tetragonal AlBP2 in I-42d | HSE06 | calculated band-gap energy: 1.50 eV
monoclinic Na2PbNiO4 in P2/c | r²SCAN+U | formation energy from the elements: -1.47 eV/atom
hexagonal carborundum(11-20) surface in P63 | r2SCAN | surface formation energy: 2.61 J/m²; vs experiment: SiC (hexagonal, P63mc): mean surface energy = 3 J/m²
rhombohedral Zn3BeSi2O8 in R3 | r2SCAN | r2SCAN full-QHA average linear CTE at 300 K: 1.9 ppm/°C | absolute ratio of negative- to positive-Grüneisen mode contributions to thermal expansion at 300 K, calculated with r²SCAN: 39 % | lowest linear thermal expansion coefficient in any direction at 300 K (r2SCAN): 1.1 ppm/°C | maximum directional CTE α_max (r2SCAN, 300 K): 3.5 ppm/°C
rhombohedral Tm3Pt4 in R-3 | r²SCAN with the coupling to phonons | electronic heat capacity coefficient γ_el (r2SCAN functional): 6.82 mJ/(mol K²)
tetragonal Rb4KBa in P4/mmm | r2SCAN | volume per atom: 85.8 Å³/atom
cubic Sc2CoCu in Fm-3m | a learned potential, quasi-harmonic to first order, on a structure that the potential relaxed and DFT didn't | direction-averaged linear CTE at 300 K (MLIP): 10.8 ppm/°C | mean α_L (ML potential, 300–1000 K): 11.3 ppm/°C | MLIP-predicted mode-averaged Gruneisen parameter at T = 300 K: 1.38 | thermal pressure coefficient at 300 K from a machine-learning potential: 3.34 MPa/K | linear thermal expansion coefficient along the a axis at 300 K from a machine-learning potential: 10.8 ppm/°C | b-axis CTE at 300 K (ML potential): 10.8 ppm/°C
rhombohedral Ge3Te4 in R-3m, spin-orbit: if heavy | Eliashberg theory (on r²SCAN's linear response, with PBEsol's spin-orbit correction) | superconducting critical temperature T_c (isotropic Migdal–Eliashberg, r2SCAN, with any spin–orbit coupling correction): 5.2 K | T_c (anisotropic Eliashberg, r2SCAN, any SOC correction included): 5.6 K | λ: 1.01 | logarithmically averaged phonon energy ħω_log: 7.6 meV | Sommerfeld coefficient γ (r2SCAN, SOC-corrected where applicable): 21.74 mJ/(mol K²) | clean-limit London penetration depth (r2SCAN, with any spin-orbit correction): 73 nm